Relaxed structures from a DFT study of Ti(N(CH3)2)2Cl2 adsorbed on Al-terminated Al3Ti(110) precovered with 17.9 Ti per nm²

They can include metastable forms and reference structures, such as a clean host or a free molecule. Learned potentials proposed many of the starting structures, and made any amorphous part.

A slab (Al66C4Cl2H12N2Ti44), relaxed in rev-vdW-DF2 with the first 48 atoms held:
130
Lattice="10.842 0 0 -2.7105 12.9145 0 0 0 27.5" pbc="T T F"
Al 1.355 2.152 6
Al 4.066 2.152 6
Al 6.776 2.152 6
Al 9.487 2.152 6
Al -1.355 6.457 6
Al 1.355 6.457 6
Al 4.066 6.457 6
Al 6.776 6.457 6
Al -1.355 10.762 6
Al 1.355 10.762 6
Al 4.066 10.762 6
Al 6.776 10.762 6
Al 0 0 7.355
Ti 2.711 0 7.355
Al 5.421 0 7.355
Ti 8.132 0 7.355
Ti 0 4.305 7.355
Al 2.71 4.305 7.355
Ti 5.421 4.305 7.355
Al 8.132 4.305 7.355
Al 0 8.61 7.355
Ti 2.711 8.61 7.355
Al 5.421 8.61 7.355
Ti 8.131 8.61 7.355
Al 1.355 2.152 8.71
Al 4.066 2.152 8.71
Al 6.776 2.152 8.71
Al 9.487 2.152 8.71
Al -1.355 6.457 8.71
Al 1.355 6.457 8.71
Al 4.066 6.457 8.71
Al 6.776 6.457 8.71
Al -1.355 10.762 8.71
Al 1.355 10.762 8.71
Al 4.066 10.762 8.71
Al 6.776 10.762 8.71
Ti 0 0 10.066
Al 2.711 0 10.066
Ti 5.421 0 10.066
Al 8.132 0 10.066
Al 0 4.305 10.066
Ti 2.71 4.305 10.066
Al 5.421 4.305 10.066
Ti 8.132 4.305 10.066
Ti 0 8.61 10.066
Al 2.711 8.61 10.066
Ti 5.421 8.61 10.066
Al 8.131 8.61 10.066
Al 4.065 2.139 11.408
Al 6.787 2.149 11.407
Al 9.499 2.155 11.42
Al 1.341 6.457 11.398
Al 4.058 6.46 11.368
Al 6.782 6.463 11.412
Al -1.36 10.763 11.419
Al 1.364 10.766 11.432
Al 6.768 10.767 11.441
Al 1.356 2.149 11.469
Al 9.486 6.452 11.469
Al 4.067 10.773 11.492
Ti 2.718 0.002 12.749
Al 2.704 4.312 12.727
Ti 5.427 4.303 12.678
Ti 2.697 8.602 12.727
Ti 8.137 0.019 12.761
Ti 0.012 4.288 12.802
Al 8.147 4.312 12.764
Al -0.011 8.62 12.754
Al 5.404 8.62 12.76
Ti 8.127 8.602 12.807
Al -2.706 12.912 12.765
Al 2.727 12.901 12.839
Al 4.093 6.418 14.032
Al 4.011 2.209 14.111
Al 6.732 2.223 14.136
Al 9.539 2.16 14.149
Al 6.837 6.408 14.131
Al 1.258 6.461 14.096
Al 6.686 10.735 14.167
Al -1.378 10.757 14.164
Al 1.42 10.753 14.155
Al 1.384 2.121 14.428
Al 9.463 6.449 14.35
Al 4.051 10.752 15.137
Ti 5.383 4.375 15.406
Ti 2.606 4.553 15.416
Ti 8.174 4.166 15.537
Ti 2.73 8.288 15.463
Ti 5.533 8.376 15.458
Ti -0.043 8.698 15.465
Ti 8.075 12.811 15.494
Ti 8.044 0.345 15.576
Ti 0.045 12.77 15.57
Ti 5.276 0.242 15.675
Ti 0.039 4.302 15.757
Ti 8.116 8.819 15.755
Ti 3.816 2.587 16.823
Ti 9.571 1.984 16.93
Ti 4.072 6.26 16.857
Ti 6.916 6.316 16.889
Ti 1.2 6.678 16.896
Ti 1.695 10.508 16.899
Ti 6.459 10.945 16.896
Ti 6.509 2.308 17.001
Ti -1.243 10.956 16.986
Ti 9.399 6.061 17.091
Ti 1.424 1.575 17.26
Ti 4.212 9.268 17.477
Ti 3.899 11.989 17.674
Ti 3.895 0.263 18.382
H 1.892 3.065 18.768
Cl 0.315 10.828 18.904
Cl 4.844 2.578 18.999
H 7.297 1.155 19.126
N 1.92 0.946 19.2
N 3.123 12.552 19.529
C 1.784 2.342 19.638
H -1.831 12.035 19.575
C 1.063 0.096 20.043
C 6.873 0.577 19.978
H 0.792 2.539 20.082
H 0.074 0.566 20.198
H 2.562 2.673 20.346
H 7.724 0.033 20.433
H 2.278 10.781 20.37
H 6.502 1.313 20.714
C 2.841 11.668 20.674
H -1.198 12.829 21.039
H 3.785 11.322 21.137
H 2.269 12.195 21.466

A slab (Al66C4Cl2H12N2Ti44), relaxed in rev-vdW-DF2 with the first 48 atoms held:
130
Lattice="10.842 0 0 -2.7105 12.9145 0 0 0 27.5" pbc="T T F"
Al 1.355 2.152 6
Al 4.066 2.152 6
Al 6.776 2.152 6
Al 9.487 2.152 6
Al -1.355 6.457 6
Al 1.355 6.457 6
Al 4.066 6.457 6
Al 6.776 6.457 6
Al -1.355 10.762 6
Al 1.355 10.762 6
Al 4.066 10.762 6
Al 6.776 10.762 6
Al 0 0 7.355
Ti 2.711 0 7.355
Al 5.421 0 7.355
Ti 8.132 0 7.355
Ti 0 4.305 7.355
Al 2.71 4.305 7.355
Ti 5.421 4.305 7.355
Al 8.132 4.305 7.355
Al 0 8.61 7.355
Ti 2.711 8.61 7.355
Al 5.421 8.61 7.355
Ti 8.131 8.61 7.355
Al 1.355 2.152 8.71
Al 4.066 2.152 8.71
Al 6.776 2.152 8.71
Al 9.487 2.152 8.71
Al -1.355 6.457 8.71
Al 1.355 6.457 8.71
Al 4.066 6.457 8.71
Al 6.776 6.457 8.71
Al -1.355 10.762 8.71
Al 1.355 10.762 8.71
Al 4.066 10.762 8.71
Al 6.776 10.762 8.71
Ti 0 0 10.066
Al 2.711 0 10.066
Ti 5.421 0 10.066
Al 8.132 0 10.066
Al 0 4.305 10.066
Ti 2.71 4.305 10.066
Al 5.421 4.305 10.066
Ti 8.132 4.305 10.066
Ti 0 8.61 10.066
Al 2.711 8.61 10.066
Ti 5.421 8.61 10.066
Al 8.131 8.61 10.066
Al 4.063 2.146 11.422
Al 6.777 2.15 11.413
Al 9.493 2.157 11.423
Al 1.351 6.459 11.412
Al 4.064 6.457 11.393
Al 6.781 6.457 11.433
Al -1.357 10.764 11.426
Al 1.351 10.76 11.438
Al 4.066 10.767 11.447
Al 6.779 10.767 11.415
Al 1.356 2.153 11.459
Al -1.354 6.451 11.45
Ti 8.127 0.005 12.722
Al 2.706 4.314 12.74
Ti 5.422 4.303 12.716
Ti 2.722 8.613 12.745
Al 5.424 8.614 12.72
Al 0.005 0.012 12.766
Ti 2.717 0.005 12.763
Ti 0.009 4.296 12.789
Al 8.135 4.312 12.782
Al -0.001 8.614 12.759
Ti 8.133 8.608 12.782
Al 2.71 12.887 12.79
Al 6.746 2.166 14.149
Al 4.089 6.44 14.102
Al 1.305 6.476 14.136
Al 6.747 10.781 14.137
Al 4.034 2.186 14.171
Al 9.498 2.15 14.16
Al 6.819 6.45 14.211
Al 1.357 10.714 14.249
Al -1.359 10.761 14.176
Al 9.462 6.44 14.256
Al 4.063 10.78 14.319
Al 1.346 2.159 14.357
Ti 2.637 4.503 15.438
Ti 5.43 8.567 15.38
Ti 8.05 0.14 15.507
Ti 5.383 4.325 15.479
Ti 2.727 8.444 15.529
Ti -0.064 8.607 15.492
Ti 8.107 12.83 15.517
Ti 2.731 -0.001 15.608
Ti 5.29 0.011 15.565
Ti 8.127 4.174 15.553
Ti -0.005 4.37 15.712
Ti 8.079 8.803 15.686
Ti 9.563 2.03 16.891
Ti 6.493 2.056 16.927
Ti 3.91 2.529 16.934
Ti 1.267 6.683 16.923
Ti 6.455 10.731 16.864
Ti 4.051 6.106 16.979
Ti 9.348 6.167 17.007
Ti 6.683 6.654 16.955
Ti -1.229 10.89 16.967
Ti 1.346 10.322 17.075
Ti 1.376 1.671 17.164
Ti 3.864 11.277 17.156
Ti 4.369 8.613 17.715
Ti 3.948 0.027 18.223
N 5.019 2.064 18.698
H 3.378 3.499 18.724
H 7.049 1.312 18.815
N 0.176 10.926 18.771
H -1.854 11.703 18.785
H 1.792 9.477 18.937
C 6.344 2.018 19.34
C 4.291 3.187 19.314
Cl 1.954 1.127 19.444
H 6.793 3.031 19.383
H 4.933 4.083 19.395
H -1.638 10.001 19.42
C -1.176 11.007 19.358
Cl 3.238 11.889 19.428
C 0.87 9.842 19.484
H 0.218 8.961 19.608
H 3.879 2.916 20.3
H 6.306 1.599 20.359
H -1.171 11.464 20.36
H 1.262 10.177 20.459

A slab (Al66C4Cl2H12N2Ti44), relaxed in rev-vdW-DF2 with the first 48 atoms held:
130
Lattice="10.842 0 0 -2.7105 12.9145 0 0 0 27.5" pbc="T T F"
Al 1.355 2.152 6
Al 4.066 2.152 6
Al 6.776 2.152 6
Al 9.487 2.152 6
Al -1.355 6.457 6
Al 1.355 6.457 6
Al 4.066 6.457 6
Al 6.776 6.457 6
Al -1.355 10.762 6
Al 1.355 10.762 6
Al 4.066 10.762 6
Al 6.776 10.762 6
Al 0 0 7.355
Ti 2.711 0 7.355
Al 5.421 0 7.355
Ti 8.132 0 7.355
Ti 0 4.305 7.355
Al 2.71 4.305 7.355
Ti 5.421 4.305 7.355
Al 8.132 4.305 7.355
Al 0 8.61 7.355
Ti 2.711 8.61 7.355
Al 5.421 8.61 7.355
Ti 8.131 8.61 7.355
Al 1.355 2.152 8.71
Al 4.066 2.152 8.71
Al 6.776 2.152 8.71
Al 9.487 2.152 8.71
Al -1.355 6.457 8.71
Al 1.355 6.457 8.71
Al 4.066 6.457 8.71
Al 6.776 6.457 8.71
Al -1.355 10.762 8.71
Al 1.355 10.762 8.71
Al 4.066 10.762 8.71
Al 6.776 10.762 8.71
Ti 0 0 10.066
Al 2.711 0 10.066
Ti 5.421 0 10.066
Al 8.132 0 10.066
Al 0 4.305 10.066
Ti 2.71 4.305 10.066
Al 5.421 4.305 10.066
Ti 8.132 4.305 10.066
Ti 0 8.61 10.066
Al 2.711 8.61 10.066
Ti 5.421 8.61 10.066
Al 8.131 8.61 10.066
Al 1.354 2.148 11.415
Al 4.065 2.146 11.447
Al 6.784 2.155 11.41
Al 9.491 2.152 11.406
Al 1.348 6.45 11.405
Al 4.061 6.45 11.393
Al 6.779 6.465 11.417
Al -1.357 10.759 11.402
Al 1.365 10.768 11.414
Al 6.767 10.76 11.442
Al 9.484 6.46 11.459
Al 4.065 10.778 11.503
Ti 0 4.319 12.74
Ti 5.409 4.306 12.7
Al 8.139 4.325 12.746
Ti 2.706 8.588 12.708
Al -2.706 12.902 12.739
Al 5.437 0.034 12.83
Ti 8.142 0.014 12.791
Al 2.702 4.27 12.767
Al 0.002 8.608 12.758
Al 5.405 8.627 12.793
Ti 8.134 8.594 12.797
Ti 0.01 12.912 12.752
Al 6.74 2.241 14.127
Al 9.542 2.184 14.125
Al 4.094 6.404 14.102
Al 6.856 6.411 14.14
Al 1.323 6.457 14.132
Al -1.361 10.74 14.11
Al 1.497 10.746 14.102
Al 1.362 2.125 14.157
Al 6.754 10.736 14.174
Al 4.003 2.211 14.308
Al -1.338 6.479 14.399
Al 4.145 10.835 14.995
Ti 2.748 8.41 15.421
Ti -2.664 12.871 15.447
Ti 8.234 4.193 15.488
Ti 2.656 4.361 15.546
Ti 5.435 4.417 15.482
Ti 5.546 8.354 15.528
Ti 0.014 8.807 15.477
Ti 0.075 12.57 15.541
Ti 5.366 0.254 15.622
Ti 8.14 0.4 15.612
Ti 0.127 4.307 15.594
Ti 8.133 8.751 15.706
Ti 1.726 10.62 16.846
Ti 1.542 1.794 16.912
Ti 6.73 2.412 16.918
Ti 6.965 6.213 16.902
Ti -1.373 10.838 16.886
Ti 6.482 10.889 16.902
Ti 9.794 2.262 16.95
Ti 3.911 6.293 16.964
Ti 1.31 6.793 16.968
Ti 4.024 2.702 17.15
Ti -1.23 5.881 17.206
Ti 4.171 9.476 17.389
Ti 4.066 12.061 17.49
Ti 1.426 4.274 18.188
H 2.112 0.801 18.674
N 0.437 2.197 18.692
N 2.441 6.294 18.743
H 0.75 7.674 18.79
H 9.229 2.892 18.872
H 4.503 5.63 18.884
C 1.206 1.089 19.285
H 0.588 0.177 19.365
C 9.977 2.218 19.38
Cl 3.471 3.211 19.434
C 3.739 6.255 19.43
C 1.666 7.375 19.377
H 9.559 1.196 19.456
Cl -0.637 5.284 19.461
H 2.267 8.298 19.484
H 4.147 7.275 19.581
H 1.627 1.361 20.266
H 10.043 2.662 20.386
H 3.682 5.755 20.411
H 1.261 7.069 20.355
